PtPd2Ge4 (platinum palladium germanide) [R-3m, #166] | PBEsol+DMFT | largest lasting moment of a d shell in the paramagnet: 0.018 μB | largest instantaneous moment of a d shell: 0.785 μB | mass enhancement of the quasiparticles: 1.009
Ag2LaSbO2Se2 [P4mm, #99] | HSE06 | calculated smallest direct gap: 0.971 eV